DFT results

crystal & space group & case & theory & energy of substitution [eV] \\
\hline
Cd7ZnS5Se3 & P3m1 & P substituting for Se (site 1 of 3), 1 in 9 & r2SCAN+D4 & 2.17 \\